Computed values

monoclinic Ni2NbZr (Pm) | DFT-LDA | density of states within about 0.2 eV of the Fermi level 1.103 states/eV per atom | mean Fermi velocity 1.879 10⁵ m/s
monoclinic Pb6SiC5 (Cm) | r2SCAN meta-GGA | volume 21.9 Å³ per atom
RuCo3 (Pm-3m) | r2SCAN meta-GGA | density of states within about 0.2 eV of the Fermi level 0.815 states/eV per atom | mean Fermi velocity 3.935 10⁵ m/s | spin polarisation near the Fermi level -37.36 % | largest spin moment on one atom 1.934 μB
α-AlH3, (0001) biaxial strain, ε_∥ = -2.4%, ε_⊥ = 0 | DFT (PBE) (remark: without LO-TO splitting) | highest zone-center phonon frequency 1981 cm⁻¹
orthorhombic Ge2SnSiO8 (Pmmm) | DFT (PBEsol) | mean electron effective mass 0.24 electron masses
monoclinic Mo2WTaSe8 (Cm), +1.5% [001] uniaxial strain | PBE+D3(BJ) | volume 20.3 Å³ per atom
trigonal MoWN2 (P-3m1), (0001) in-plane biaxial strain of +3% | r2SCAN meta-GGA | density of states within about 0.2 eV of the Fermi level 0.444 states/eV per atom | mean Fermi velocity 7.042 10⁵ m/s
BiSbTe3 (Pmc21) | SCAN | calculated band gap 0.43 eV